spinel Ni$_2$GeO$_4$, Cl dopant on an O site, 1 in every 32 substituted
functional: r2SCAN meta-GGA
cell spin magnetic moment: 31 μB
largest local spin magnetic moment μ$_{spin}$: 1.679 μB

Ge$_2$As$_2$Te$_5$ (P$\bar{3}$m1), Nb dopant on an As site, 1 in every 8 substituted
functional: HSE06 hybrid DFT
cell spin magnetic moment: 2 μB
largest local spin magnetic moment μ$_{spin}$: 1.485 μB

CuCrO2 (C2/m), neutral H interstitial, 32-atom cell
functional: optB88-vdW
cell spin magnetic moment: 0.998 μB
largest local spin magnetic moment μ$_{spin}$: 2.668 μB

tetragonal rutile SnO$_2$, Rh dopant on a Sn site, 1 in every 16 substituted
functional: DFT (PBEsol)
cell spin magnetic moment: 1 μB
largest local spin magnetic moment μ$_{spin}$: 0.524 μB